DFT results

- Zr2TiNb6 (Fmmm), at 3 GPa: PET-MAD-S 1.6 (machine-learned potential) lowest optical-branch frequency at the BZ center (negative for an imaginary mode) 72.51 cm-1